DFT results

When the neutral Mg vacancy (11-fold site) in Pt6ScMg8 (R-3) (supercell of 30 atoms) is calculated with DFT-PBEsol, the density of states N(E) averaged over approximately EF ± 0.4 eV is 0.377 states/eV per atom.

When a neutral Sc-on-Pt antisite (site 2 of 2) in ZnPt2Sc (I-4m2) (supercell of 36 atoms) is calculated with DFT-PBEsol, the density of states N(E) averaged over approximately EF ± 0.4 eV is 0.356 states/eV per atom.

We ran SOGGA11 on Ni substituting for Pt (4-fold site) in Sr2Pt3AgSn4 (P-4m2) (1 in 12) and found that its density of states N(E) averaged over approximately EF ± 0.4 eV is 0.461 states/eV per atom.

We ran DFT-PBEsol on O substituting for N (site 2 of 2) in Ti8Al4CN3 (P-3m1) (11.1% O) and found that its density of states N(E) averaged over approximately EF ± 0.4 eV is 0.439 states/eV per atom.